DFT results

orthorhombic Sr4PdAg3 (#25) by r²SCAN -> CIELAB lightness 80, redness (a*) 4, b* (CIELAB color) 4, metric chroma C*_ab 5